Calculated properties

| compound | system | method | remark | thermodynamic energy threshold E_thr at 0 K [eV] |
|---|---|---|---|---|
| the gas-phase dissociative electron attachment e⁻ + CuCl(CNMe) → Cu(CNMe) + Cl⁻ | CNMe: methyl isocyanide | CCSD(T)//ωB97X-D3(BJ) | not checked against measurements | 1.82 |
| ionizing electron–MoH(CO)2 collision producing MoH(CO) + CO⁺ + 2e in the gas phase | - | ωB97M-V//ωB97X-D3(BJ) | not checked against measurements | 15.73 |
| gas-phase dissociative electron attachment e⁻ + BEt2Cl → BEt2⁻ + Cl | - | B2GP-PLYP-D3(BJ)//ωB97X-D3(BJ) | not checked against measurements | 5.12 |
| process HCHO(g) + e⁻ → CH2(g) + O⁺(g) + 2e⁻ | - | r2SCAN-D4//ωB97X-D3(BJ) | not checked against measurements | 21.08 |
| electron-impact ion-pair formation from gas-phase TiF2(NH3) giving TiF(NH3)⁺ and F⁻ | - | B2GP-PLYP-D3(BJ)//ωB97X-D3(BJ) | not checked against measurements | 9.07 |
| gas-phase ion-pair formation e⁻ + YCl2(OiPr) → YCl(OiPr)⁺ + Cl⁻ + e⁻ | - | r2SCAN-D4//ωB97X-D3(BJ) | not checked against measurements | 7.54 |
| the gas-phase dissociative ionization e⁻ + Ir(allyl)(CO)2 → Ir(allyl)(CO)⁺ + CO + 2 e⁻ | - | B2GP-PLYP-D3(BJ)//ωB97X-D3(BJ) | not checked against measurements | 10.27 |
| gas-phase dissociative ionization e⁻ + Ru(C6H6)(chd) → Ru(chd)⁺ + C6H6 + 2 e⁻ | chd: 1,3-cyclohexadiene | B2GP-PLYP-D3(BJ)//ωB97X-D3(BJ) | not checked against measurements | 9.71 |